DFT results

## Ga$_6$Pd in Cmcm, (110)-oriented surface
r2SCAN meta-GGA results
remark: on (110), next to Ga
dissociative adsorption barrier of gas-phase H$_2$ (r2SCAN): 0.863 eV
r2SCAN energy of H$_2$ fragments coadsorbed on neighboring sites: 0.47 eV
E$_{TS}$ for H$_2$ dissociation in r2SCAN: 0.86 eV

## Bi$_2$In$_2$Se$_5$ in P3m1
r2SCAN meta-GGA results
electronic part of the relative permittivity at the r²SCAN level: 11.34

## AlMnPd$_2$ in I4/mmm
DFT (PBEsol) results
formation energy from the elements: -0.53 eV atom⁻¹

## Ti4Zn2N in Fd-3m
r2SCAN+rVV10 results
computed bandgap: 0.00 eV

## ErAgSn2 in P4/mmm
r2SCAN+rVV10 results
B$_0$: 77 GPa

## Hf$_4$N$_3$ in R3m
r2SCAN meta-GGA results
elongation of the equilibrium morphology: 1.11
flatness of the equilibrium crystal shape: 1
surface area fraction of the dominant form on the equilibrium crystal shape: 53 %
average surface energy of the equilibrium crystal shape: 2.00 J m-2
formation energy at a particle size of 5 nm: -1.428 eV atom⁻¹
degree of sphericity of the equilibrium crystal habit: 0.92

## CsCuO2 in Cmcm, neutral O vacancy, O-rich
r2SCAN meta-GGA results
energy of formation: 2.17 eV

## HfN$_5$Zr$_5$ in C2/m, temperature: 1600
PET-MAD, by classical dynamics at 300 K results
linear CTE at 300 K (MD, universal potential): 7.3 ppm/°C

## Hf$_3$Li$_4$S$_8$ in R$\bar{3}$m
r2SCAN+rVV10 results
interband spacing to the next-higher band at the electron band edge: 0.00 eV
smallest separation ΔE$_{min}$ to the next band for near-edge hole states: 0.41 eV
hole effective mass in the lightest direction: 1.05 m₀
highest hole effective mass in any crystal direction: 1.15 m₀
magnitude of the exchange splitting of the valence band edge: 0.00 eV
splitting between the top two valence bands at the VBM: 0.76 eV

## RbNbO3 in P-1
r2SCAN meta-GGA results
shear modulus: 22 GPa
Young's modulus: 56 GPa

## O$_2$Zr$_5$ in C2/c, (100)-oriented surface
r2SCAN meta-GGA results
WF: 3.32 eV

## Ba2Ge2Se5 in Pnma
r2SCANh results
atomic volume: 30.4 Å3/atom